Computed values

We ran PBE on an atomically thin sheet of CdCl2 (uniaxially strained in-plane by +3%, normal to a shortest lattice vector, remaining dimensions unchanged) and found that its E_vac − E_CBM is 4.26 eV.
We ran r2SCAN on an atomically thin sheet of Hf2S3Se and found that its E_vac − E_CBM is 5.06 eV.